Calculated properties

Formula	Space group	experimental value	Method	Shear modulus G [GPa]	Young's modulus [GPa]
USb	Pm-3m	-	r2SCAN	31	83
scandium zirconium oxide (ScZr₃O)	No. 221	-	r2SCAN+rVV10	64	164
copper mercury indium selenide (CuHg₂InSe₄)	No. 8	-	r2SCAN+rVV10	16	44
Cu3Au-type Cu₃Pd	-	-	r2SCAN	53	145
V₂Te₂O₉	No. 43	-	r2SCAN+rVV10	31	77
Pb3Te2Br2	C2/m	-	r2SCAN+rVV10	8	21
InCrO3	Pnma	-	r2SCAN	99	256
ZnZrF6	R-3	-	r2SCAN	22	42
calcium tin arsenide (Ca₅Sn₂As₆)	No. 55	-	r2SCAN+rVV10	21	55
strontium iron oxide (Sr₂Fe₂O₇)	No. 227	-	r2SCAN	74	191
strontium yttrium iron oxide (Sr₂YFe₃O₈)	No. 123	-	r2SCAN	72	185
zirconium tantalum oxide (Zr₃TaO)	No. 221	-	r2SCAN	74	192
barium lead oxide (BaPb₃O₄)	No. 190	-	r2SCAN	18	45
LaCu₂Ga₂ intermetallic	No. 129	-	r2SCAN+rVV10	38	101
Ga₁₅MnCu₁₆Se₂₄S₈	No. 1	-	r2SCAN	31	81
cubic bismuth pyrostannate	-	-	r2SCAN	80	208
BaPt2SnBi	P21/m	-	r2SCAN+rVV10	24	67
rock-salt ZrN	Fm-3m	shear modulus 159 GPa (NaCl type), Young's modulus 510 GPa (fcc)	PBEsol	159	400
Mn2RuSn3	Cmmm	-	r2SCAN	59	147
CuCrP2S6	C2/c	-	r2SCAN+rVV10	21	54
strontium hexaboride	No. 221	-	r2SCAN	120	285
gadolinium hafnium boride (GdHfB₄)	No. 191	-	r2SCAN	200	452
calcium praseodymium tantalum nitride (CaPr₂Ta₂N₆)	No. 139	-	r2SCAN	79	202
erbium hafnium nitride (ErHf₃N₄)	No. 221	-	r2SCAN	178	434